Compound & Space group & Method & ρ [g/cm3] & Average nearest-neighbor distance [Å] & Cell length a [Å] & Cell length b [Å] & Unit-cell edge length c [Å] & Angle between the a and c axes of the conventional cell [°] \\
\hline
ordered Ag$_2$Si$_{0.5}$Ge$_{0.5}$Se$_3$ & Cm & r²SCAN & 5.518 & 2.415 & 7.402 & 12.21 & 7.404 & 115.2 \\